Calculated properties

When the titanium silicide TiSi₂ [Cmcm] (0.2 atomic percent excess silicon) is calculated with RPBE + transition-state theory with r2SCAN vibrations (remark: the same calculation in r2SCAN missed its lab check on diffusion in compounds; leaves out a mechanism that could be faster; a lower path may exist), the activation energy for net-transport (not tracer) diffusion of Ti along the a axis at 300 °C is 3.39 eV, the log₁₀ of the a-axis Ti diffusivity for net mass transport (not the tracer diffusivity) in cm²/s at 100 °C is -46.3, the log₁₀ of the a-axis Ti diffusivity for net mass transport (not the tracer diffusivity) in cm²/s at 300 °C is -30.3 and the log₁₀ of the a-axis Ti diffusivity for net mass transport (not the tracer diffusivity) in cm²/s at 400 °C is -25.9.
We ran LAK on r2SCAN geometries on a Zn atom (bonded to 4 O; 3.37 Å from the defect) at an O vacancy holding two H (charge 0; as two H on metals; the missing O was bonded to 4 Zn; nearest metals Zn at 1.9 Å, Zn at 2.0 Å, Zn at 2.1 Å, Zn at 2.1 Å and Zn at 3.7 Å) in amorphous multicomponent oxide with In, Ga and Zn cations in a mole ratio of 1:1:4 (remark: such values missed their lab check; a learned potential made the glass; includes a lasting rearrangement of the glass) and found that its ⁶⁷Zn NMR quadrupolar coupling parameter C_Q is -18.3 MHz.
When rock-salt ZnO [Fm-3m] is calculated with r2SCAN+rVV10 with PBEsol's Born charges and ε∞, the static k value (at 0 K) is 21.5.
When the aqueous conversion of [MoOCl2(H2O)3] (distorted octahedral, singlet) to [MoCl2(OH)2(H2O)2] (octahedral, triplet) (balanced by liquid water) is calculated with ωB97M-V/SMD//B3LYP-D4 with no outer waters (remark: not checked against measurements), the standard-state Gibbs free energy change (25 °C) is 4.7 kJ/mol.
We ran r2SCAN on r2SCAN+rVV10 geometries on a Hf atom (bonded to 4 N, and to 3 N of the surface) of intact adsorbed Hf(NMe2)4 on bare β-Si3N4(0001) (coverage 0.67 per nm²) (remark: the surface is metastable, as it has a lower form; partly dissociated, with a bond stretched by over 18%) and found that its Q_Bader of Hf (ground state) is 2.46 e.
When Rh(CH2CHCH2)(CO)2 adsorbed on Rh(111) is calculated with RPBE//rev-vdW-DF2 (remark: the same calculation in rev-vdW-DF2 missed its lab check on binding energies), the harmonic Gibbs free energy of adsorption at 10 Pa and 200 °C is -0.19 eV, the harmonic Gibbs free energy of adsorption at 10 Pa and 300 °C is 0.10 eV and the harmonic Gibbs free energy of adsorption at 10 Pa and 400 °C is 0.39 eV.
When a free-standing (-111) film of 2 cation layers cut from monoclinic (P21/c) HfO2 (with 4 × (O replaced by 2 F) on each face per 44 Å² cell) is calculated with r2SCAN+rVV10 (remark: not checked against measurements; it may have no barrier to the lower form; only metastable), the average bond length in cation layer 1 from the surface (averaged over both surfaces) is 2.078 Å.
We ran RPBE on rescaled r2SCAN geometries on O in an interstitial position in titanium silicide TiSi [Pnma] (O at its most stable position, relative to O₂ gas) (remark: not checked against measurements) and found that its heat of solution without zero-point correction is -0.83 eV and its energy of dissolution (r2SCAN ZPVE included) is -0.78 eV.
We ran r2SCAN ΔSCF on r2SCAN+rVV10 geometries on a C atom (in C2H8NOSi; bonded to 3 H and N; one of 2 alike) of the adsorbed product of the step O-SiH(NMe2)2* + H2O → O-SiH(NMe2)(OH)* + HNMe2 (earlier: SiH(NMe2)3 binds at O-H and loses NMe2 as HNMe2) on hydroxylated α-cristobalite SiO₂(101) (single silanols, 4.9 OH/nm²) (0.61 nm⁻² coverage) (remark: its lab check passed, but had no case like this; the product may have lower forms) and found that its EB(C 1s) (adsorbate-free surface E_vac = 0, calibrated to one experimental line) is 291.29 eV.
We ran PBE0-D3(BJ) on the gas-phase reaction Hf(SiMe3)(OMe)3 → Hf(OMe)3 + SiMe3 (remark: not checked against measurements) and found that its bond-breaking enthalpy at 298 K is 254.7 kJ/mol and its ΔrS(298 K, 1 bar) is 200 J/(mol K).
We ran r2SCAN with semicore states on an O atom (bonded to 2 In and 2 Zn at 2.04 to 2.21 Å) in amorphous multicomponent oxide with In, Ga and Zn cations in a mole ratio of 2:1:1 (quenched, defect-free, sample ID 6) (remark: such values missed their lab check; a learned potential made the glass; the sign means little, as η is near 1) and found that its ¹⁷O quadrupolar coupling constant C_Q is 1.18 MHz.
When the gas-phase reaction CH2F2 → CHF2 + H is calculated with r2SCAN-D4//PBE0-D3(BJ), the bond-breaking enthalpy at 298 K is 399.9 kJ/mol.
We ran rev-vdW-DF2 on Hf(NEtMe)4 adsorbed on bare Ir(111) (coverage 0.63 per nm², intact) and found that its shortest adsorbate–surface Hf–Ir distance is 2.88 Å.
When a pair of neutral V and Zn atoms in vacuum (lowest state found, E(AB) − E(A) − E(B)) is calculated with scalar-relativistic ωB97M-V (remark: not checked against measurements), the interatomic potential at 0.6 Å is 615.1 eV, the interatomic potential at 0.7 Å is 352.3 eV, the interatomic potential at 0.8 Å is 215.3 eV, the interatomic potential at 0.9 Å is 136.1 eV, the interatomic potential at 1 Å is 87.21 eV and the interatomic potential at 1.1 Å is 56.29 eV.
When the gas-phase reaction Si(NEtMe)4 + H2O → Si(NEtMe)3(OH) + HNEtMe is calculated with transition-state theory on ωB97M-V//PBE0-D3(BJ) (remark: not checked against measurements; the barrier from the reactants' complex may be much higher), the lg(k′/s⁻¹) at 200 °C and 100 Pa coreactant partial pressure, pseudo-first-order is -10.6, the lg(k′/s⁻¹) at 300 °C and 100 Pa coreactant partial pressure, pseudo-first-order is -8.5 and the lg(k′/s⁻¹) at 400 °C and 100 Pa coreactant partial pressure, pseudo-first-order is -7.0.
When atomic S adsorbed on bare monoclinic ZrO₂(1̄11) (adsorbate density 0.75 nm^-2) is calculated with rev-vdW-DF2//r2SCAN+rVV10 (remark: not checked against measurements), the E_slab+ads − E_slab − E_ads,free is -2.73 eV.